Simulation summary

| formula | space group | case | method | remark | result |
|---|---|---|---|---|---|
| tetragonal Bi<sub>2</sub>OS<sub>2</sub> | P4/nmm | biaxial ε<sub>∥</sub> = -3%, (110) plane | MACE-MPA-0+D3(BJ) (machine-learned potential) | - | wavenumber of the lowest-lying optical phonon at the Brillouin zone centre (negative if imaginary) 24.91 1/cm |
| rhombohedral GaIn<sub>4</sub>As<sub>3</sub>Sb<sub>2</sub> | R3m | +1.5% biaxial (11-20) strain at constant perpendicular cell length | GGA-PBEsol | without LO-TO splitting | maximum zone-center phonon frequency (no LO-TO splitting) 209 1/cm |
| rhombohedral ReB<sub>3</sub> (rhenium boride) | R-3m | - | MACE-MPA-0 (machine-learned potential) | - | ΔE<sub>f</sub> 0.01 eV/atom |
| rhombohedral Nb<sub>2</sub>TiSi<sub>2</sub>C<sub>5</sub> | R3m | constrained to the HfNb<sub>2</sub>Si<sub>2</sub>C<sub>5</sub> lattice | GGA-PBEsol | without LO-TO splitting | maximum zone-center phonon frequency (no LO-TO splitting) 708 1/cm |